DFT results

## reaction Al(Me-amd)Cl* → Al(Me-amd)* + Cl* on Al/Cu-terminated η2-CuAl(001) (axes b < c < a), Me-amd: N,N'-dimethylacetamidinate
rev-vdW-DF2 results
length of the breaking Al-Cl bond in the transition state: 3.31 angstrom
rigid-slab imaginary frequency at the first-order saddle point, given as a positive number: 41 cm⁻¹
net charge on the adsorbate at the saddle point (Bader partitioning): -1.01 e
E_ZPE(TS) − E_ZPE(IS): -0.03 eV

## Al(CH3)2Cl* → Al(CH3)2* + Cl* on Al/Ni-terminated NiAl(110) with 1.2 iPr-dad per nm², 1.64 nm² cell, iPr-dad: 1,4-diisopropyl-1,4-diazabutadiene
rev-vdW-DF2 results
remark: the saddle has no imaginary mode on a rigid slab
length of the breaking Al-Cl bond in the transition state: 3.79 angstrom
net charge on the adsorbate at the saddle point (Bader partitioning): -0.34 e
E_ZPE(TS) − E_ZPE(IS): -0.02 eV

## the reaction Al(CH3)2ClI* → Al(CH3)2I* + Cl* on Al/Cu-terminated θ-CuAl2(101)
rev-vdW-DF2 results
length of the breaking Al-Cl bond in the transition state: 2.41 angstrom
rigid-slab imaginary frequency at the first-order saddle point, given as a positive number: 64 cm⁻¹
net charge on the adsorbate at the saddle point (Bader partitioning): -0.81 e
E_ZPE(TS) − E_ZPE(IS): 0.00 eV

## reaction AlCl3* → AlCl2* + Cl* on Al-terminated RuAl(100) precovered with 1.9 chd per nm², 1.61 nm² cell, chd: 1,3-cyclohexadiene
rev-vdW-DF2 results
remark: the saddle has no imaginary mode on a rigid slab
length of the breaking Al-Cl bond in the transition state: 3.64 angstrom
net charge on the adsorbate at the saddle point (Bader partitioning): -0.56 e
E_ZPE(TS) − E_ZPE(IS): -0.02 eV

## the reaction AlCl* → Al* + Cl* on Al/Rh-terminated RhAl(110) precovered with 4.9 AlCl per nm², 1.01 nm² cell
rev-vdW-DF2 results
remark: the barrier may be too high, as the path starts above the reactants' lowest state
length of the breaking Al-Cl bond in the transition state: 3.27 angstrom
rigid-slab imaginary frequency at the first-order saddle point, given as a positive number: 48 cm⁻¹
net charge on the adsorbate at the saddle point (Bader partitioning): 0.97 e
E_ZPE(TS) − E_ZPE(IS): -0.01 eV